compound & space group & functional & remark & enthalpy of formation [eV/atom] \\
\hline
LuHf2In5 & Cmmm & r2SCAN+SOC & doubtful: it includes the strain energy of another functional's geometry & -0.23 \\